According to HSE06 hybrid DFT, the (10-10) hexagonal Zr2CoGa3 surface in P63/mmc (9.0 Å thick layer) has a work function of 3.7 eV.

At the HSE06 hybrid DFT level, the (110) surface of Hf4MoPd in P4/mmm (4.7 Å film) shows a work function of 4.0 eV.

According to HSE06 hybrid DFT, the (10-10) trigonal Pd2NiTe6 surface in P-31m (17.9 Å thick layer) has a work function of 4.7 eV.

According to HSE06 hybrid DFT, the (001) monoclinic Nb4Au surface in C2/m (21.7 Å thick layer) has a work function of 3.6 eV.

At the HSE06 hybrid DFT level, the (010) orthorhombic SnSeTe surface in Pnma (4.0 Å thick layer) (remark: doubtful: this k-mesh is coarse for a metal) shows a work function of 5.4 eV.

According to DFT-LDA, the (10-10) surface of Hf2NiAsP in P63/mmc (13.0 Å film) has a work function of 3.9 eV.

At the vdW-DF2 level, the (001) tetragonal Ta2Ru surface in I4/mmm (4.8 Å thick layer) shows a work function of 4.1 eV.

According to DFT (PBEsol), the (110) surface of Sc4ZrCu5 in P4/mmm (9.0 Å film) has a work function of 3.6 eV.

According to SG4, the (100) orthorhombic Ti3MoGa2 surface in Cmmm (8.5 Å thick layer) has a work function of 4.4 eV.

According to r2SCAN meta-GGA, the (100) tetragonal MgMnSi surface in P4/nmm (3.8 Å thick layer) (remark: doubtful) has a work function of 4.0 eV.

According to DFT-LDA, the (100) triclinic Au3Ge2 surface in P-1 (9.8 Å thick layer) has a work function of 4.8 eV.

According to r2SCAN+SOC, the (110) tetragonal Ba2SrMg surface in P4/mmm (15.3 Å thick layer) (remark: doubtful: the differences between the cells may be largely numerical noise or rounding) has a work function of 2.5 eV.